r2SCAN run on hafnia (space group Pca2_1, no. 29), Ti_Hf-Al_Hf pair finished: metastable transition level above valence band (-4/-5) = 5.06 eV
HSE06 run on m-zirconium dioxide, Ca_Zr (remark: the host may rearrange around Ca_Zr(0)) finished: metastable transition level above valence band (0/-1) = 1.67 eV, metastable transition level below conduction band (0/-1) = 3.54 eV